First-principles data

PET-MAD-S 1.6 (machine-learned potential) run on YSi2 (Fm-3m) finished: ΔE relative to I41/amd = 819.6 meV atom⁻¹
vdW-DF-C09 run on MoGa (Pm-3m, cubic) (remark: doubtful: it includes the strain energy of another functional's geometry) finished: ΔE relative to I41/amd = 1.17 meV atom⁻¹